First-principles data

r²SCAN molecular dynamics predicts that the recoil ejection of MoO from the surface of monolayer of MoS2, then modified (S replaced by 2 O: 2.9 per nm²) (outward-normal kick to MoO (1× Mo-S, 3× Mo-O surface bonds, Mo at −1.53 Å relative to the highest atom), 1.40 nm² cell area, 0 K, one trajectory, 9.188 eV recoil, fragment comprising the kicked atoms and ligands that remained bound to them, less any that dissociated) has a magnetic moment within the departing fragment's atomic spheres (at 148.9 fs) of 2.46 μB, a magnetic moment within the departing fragment's atomic spheres (at 184.9 fs) of 2.54 μB, a magnetic moment within the departing fragment's atomic spheres (at 232.89 fs) of 2.54 μB and a magnetic moment within the departing fragment's atomic spheres (at 274.89 fs) of 2.56 μB.